Calculated properties

We ran r²SCAN on tetragonal ErPaN<sub>2</sub>Se (I4mm, no. 107) (remark: 4f levels left out) and found that its ΔE<sub>hull</sub> is 0.0 meV per atom and its theoretical density is 9.28 g/cm³.
When monoclinic CoMnBr<sub>4</sub> (C2/m, no. 12) is calculated with r2SCAN+U+rVV10, the 3d orbital population per Co atom (occupied states) is 7.3, the centre of gravity of the occupied Co 3d states with respect to the top of the valence band is -3.76 eV, the 3d orbital population per Mn atom (occupied states) is 5.2, the centre of gravity of the occupied Mn 3d states with respect to the top of the valence band is -3.21 eV, the 4p orbital population per Br atom (occupied states) is 5.5 and the centre of gravity of the occupied Br 4p states with respect to the top of the valence band is -2.31 eV.
When hexagonal DyZnAl (P6<sub>3</sub>/mmc, no. 194) is calculated with r²SCAN, the width of the hyperbolic region is 0.00 eV and the mean imaginary part of the interband dielectric function from 800 to 2500 nm is 20.
When orthorhombic Pd<sub>3</sub>AgAu<sub>2</sub> (Cmmm, no. 65) is calculated with r²SCAN, the computed bandgap is 0.0 eV.
When orthorhombic Rb<sub>2</sub>CdCl<sub>3</sub>F (Immm, no. 71) is calculated with r2SCAN+rVV10 shifted to the HSE06 gap, the RI at 589 nm (along a) is 1.62, the refractive index n along [010] at λ = 589 nm is 1.67 and the index of refraction for c-polarized light (589 nm) is 1.67.
We ran r²SCAN on Ti5NbBi2 (I4/mmm) and found that its cell volume per atom is 19 Å³ per atom.
We ran r²SCAN on Rb2CdPd3F12 (C2/m) and found that its net spin moment is 0.0 μB/atom.
When orthorhombic ordered Cs<sub>0.5</sub>K<sub>0.5</sub>Li<sub>2</sub>Sb (Pmm2, no. 25) is calculated with r2SCAN+rVV10 shifted to the HSE06 gap, the computed offset of the absorption onset above the band gap is 0.57 eV, the photon energy at which the direct absorption coefficient reaches 10 μm⁻¹ is 2.38 eV, the direct contribution to the absorption coefficient at 589 nm is 2.6 per μm and the theoretical maximum power conversion efficiency of a 0.5 μm thick solar cell from direct absorption is 19.8 %.
We ran r²SCAN on Ag2SbPS4 (Cm) and found that its stiffness coefficient c<sub>44</sub> is 0.5 GPa, its stiffness coefficient c<sub>55</sub> is 10.1 GPa, its stiffness coefficient c<sub>66</sub> is 13.3 GPa, its stiffness coefficient c<sub>15</sub> is 5.6 GPa, its stiffness coefficient c<sub>25</sub> is 1.2 GPa and its stiffness coefficient c<sub>35</sub> is -4.1 GPa.
When orthorhombic Sr<sub>4</sub>PdAg<sub>3</sub> (Pmm2, no. 25) is calculated with r²SCAN, the bulk modulus B is 33 GPa.
When tetragonal Nb<sub>3</sub>Ru<sub>4</sub>Cu (I4/mmm, no. 139) is calculated with r²SCAN, the plasma frequency ω<sub>p</sub> is 2.73 eV, the RMS Fermi velocity is 3.69 ×10⁵ m/s, the product of resistivity and mean free path is 29.1 ×10⁻¹⁶ Ω m², the min. plasma freq. is 2.70 eV, the plasma frequency along the direction where it is highest is 2.77 eV and the figure of merit ρλ along the optimal transport axis is 28.7 ×10⁻¹⁶ Ω m².
When Sr2Mg6Si3 (P-62m) is calculated with r²SCAN, the N(E<sub>F</sub>) is 0.31 per eV per atom.
When Mg2Co2In (Immm) is calculated with r²SCAN, the G is 21.1 GPa, the Young's modulus is 58.1 GPa, the Poisson's ratio is 0.37, the theoretical density is 5.52 g/cm³, the modulus of hydrostatic compression is 73.9 GPa and the universal elastic anisotropy index is 17.
When cubic V<sub>6</sub>RhAu (Pm-3, no. 200) is calculated with r²SCAN, the N(E<sub>F</sub>) is 1.05 per eV per atom.
When monoclinic LaAuZn<sub>11</sub> (C2/m, no. 12) is calculated with r²SCAN, the cell volume per atom is 16 Å³ per atom.
We ran r²SCAN on monoclinic In<sub>2</sub>Ga<sub>2</sub>Sn (C2/m, no. 12) and found that its nearest-neighbour spacing d(Ga–Ga) is 2.74 Å, its distance between the nearest indium and gallium atoms is 3.01 Å and its distance between the nearest indium and tin atoms is 3.22 Å.